Computed values

| formula | symmetry | case | theory | remark | result |
|---|---|---|---|---|---|
| SnGe6S3Te4 | Cm | neutral S vacancy (next to 3 Ge), 28-atom cell, from the pure elements | TM | doubtful: it includes the strain energy of another functional's geometry | formation enthalpy 1.64 eV |
| Sc2ZnN | Cmcm | (001)-oriented surface, film thickness 8.8 Å | DFT-HSE06 | doubtful: it includes the strain energy of another functional's geometry | E_surf 1.43 J/m² |
| ScSbSeTe2 | C2/m | freestanding sheet, layer count 1 | HISS+SOC | - | theoretical VBM–CBM gap 1.77 eV |
| Cd4ZnS4Te | R3m | Au substitutional on Cd (site 4 of 4), 1 in every 16 substituted | DFT-r2SCAN | - | unit-cell edge length a 4.135 Å; unit-cell parameter c 52.01 Å; average distance from the dopant site to its 4 nearest neighbors 2.513 Å; relative change in volume per atom -1.043 % |
| Sr2AgZn4Ga3 | P-4m2 | neutral Ag antisite on the Ga site (5-fold site), calculated in a cell of 30 atoms | DFT-PBEsol | - | DOS near E_F (about ±0.4 eV) 0.421 states/eV per atom |
| CdHg5Se2Te4 | Cm | neutral vacant Te site (site 1 of 4), 36 atoms per supercell, pure elements as reference | rev-vdW-DF2 | doubtful: it includes the strain energy of another functional's geometry | formation enthalpy 0.78 eV |
| Li2ReI6 | P-31m | - | PBEsol+SOC | not the ground state | magnetic moment 0.31 μ_B/atom |
| CaMnCl4 | P2/m | freestanding sheet, layer count 1 | rVV10 | - | magnetic moment 0.83 μ_B/atom |